When an arsenic-for-silicon substitution in SrCu3Si2 (P63/mmc, #194) (1 in every 12 substituted) is calculated with DFT-r2SCAN, the ΔE_sub is -0.48 eV.

When a neutral gold vacancy defect (next to 10 Au and 2 Cu) in Au5Cu (P-62m, #189) (cell size N_atoms = 36) is calculated with HSEsol, the DOS within ~0.4 eV of EF is 0.278 states/eV per atom.

When a neutral Hf vacancy (next to 3 C and 3 N) in Hf3ZrC2N2 (C2/m) (32-atom cell) is calculated with DFT-r2SCAN, the DOS within ~0.4 eV of EF is 0.170 states/eV per atom.

When a beryllium-for-nickel substitution in L12 MnNi3 (Pm-3m, #221) (1 in every 24 substituted) is calculated with DFT-PBEsol, the ΔE_sub is -0.38 eV.

We ran DFT-r2SCAN on a lutetium-for-cerium substitution in CeNi2Al3 (P6/mmm, #191) (1 in every 6 substituted) (remark: doubtful) and found that its DOS within ~0.4 eV of EF is 1.111 states/eV per atom.

We ran r2SCAN+SOC on a (11-20) slab of Ta3WC3 (R3m, #160) (6.1 Å thin film) and found that its calculated energy band gap is 0.00 eV.

When a (11-20) slab of LiAgC2 (P-6m2, #187) (3.8 Å thin film) is calculated with HISS, the valence band maximum below the vacuum level is 7.40 eV.

When a (100) slab of PrSF (P4/nmm, #129) (3.9 Å thin film) is calculated with PBEsol+SOC, the maximum spin magnetic moment on a single atom is 1.880 μB and the magnitude of the largest atomic orbital magnetic moment is 1.515 μB.

We ran DFT-HSE06 on the (100) surface of MgSnO2 (Ama2) (14.5 Å film) and found that its EA is 2.09 eV.

We ran DFT-r2SCAN on a (0001) slab of Ti2Mo5 (R-3m, #166) (6.4 Å thin film) and found that its avg. NN distance rNN is 2.573 Å, its slab thickness between the outermost nuclei is 4.903 Å and its minimum nearest-neighbour distance is 2.451 Å.

When Nb2TiSiC4 (P3m1, #156) is calculated with revTPSS, the DOS within ~0.4 eV of EF is 0.442 states/eV per atom.

We ran HISS+SOC on KHBr2 (I4/mcm, #140) and found that its calculated direct gap Eg,dir is 5.840 eV and its harmonic mean of the directional hole effective masses is 1.060 m0.

We ran DFT (LDA) on a (100) slab of Cd2SSe (Pmmn, #59) (3.9 Å thin film) and found that its EA is 4.61 eV.

When a (110) slab of K2MnHgCl6 (P-1, #2) (7.2 Å thin film) is calculated with DFT-HSE06 (remark: not the ground state), the maximum spin magnetic moment on a single atom is 4.470 μB.

When a magnesium-for-zinc substitution in UNi4Zn (F-43m, #216) (1 in every 4 substituted) is calculated with DFT-r2SCAN, the ΔE_sub is 0.27 eV.

We ran DFT-PBEsol on a neutral Ni vacancy in TiNiGe (P4/nmm) (24-atom cell) and found that its DOS within ~0.4 eV of EF is 0.591 states/eV per atom.

When a (10-10) slab of Zr2CuZn6 (P-3m1, #164) (9.3 Å thin film) is calculated with DFT-HSE06, the work function is 3.79 eV.

We ran DFT-PBEsol on Ga7Te10 (R32) and found that its calculated largest spacing between adjacent energy levels near the Fermi level is 0.823 eV and its calculated electronic gap between occupied and empty levels is 0.823 eV.

We ran PBEsol+DMFT on Cr3Au5 (Cmmm) (remark: not the ground state) and found that its max. long-lived d moment (PM state) is 4.495 μB and its largest instantaneous d-shell magnetic moment is 4.556 μB.

When a (001) slab of Ruddlesden-Popper Sr2TiO4 (I4/mmm, #139) (18.8 Å thin film) is calculated with TPSS (remark: doubtful: it includes the strain energy of another functional's geometry), the surface energy is 0.61 J m⁻².

We ran BEEF-vdW on a (010) slab of Ca3Pd2Sn3 (C2/m, #12) (11.5 Å thin film) and found that its DOS within ~0.2 eV of EF is 0.578 states/eV per atom.

When a (010) slab of MgSiPAs (Cc, #9) (8.3 Å thin film) is calculated with HISS, the EA is 4.11 eV.

We ran DFT-r2SCAN on Ru2NiPtAl4 (Cmmm, #65) and found that its mean atomic volume is 13.1 Å^3/atom.

When a neutral germanium vacancy defect (site 1 of 2) in GeSi2 (P2/m, #10) (cell size N_atoms = 48) is calculated with DFT-r2SCAN, the mean radial displacement of the defect's first coordination shell (positive outward) is -0.185 Å and the largest atomic shift in the host crystal is 0.236 Å.